Compound, Space group, Functional, Calculated smallest direct gap [eV]
C10H7BrN2O2, P-1, r²SCAN+rVV10, 1.67